HSE run on (11-20) CoCu2Al surface (R3m), 5.2 Å thick finished: calculated band gap = 0.00 eV
r²SCAN run on (100) Pd4Au4Ag surface (I4/mmm), 12.7 Å thick finished: work function = 5.00 eV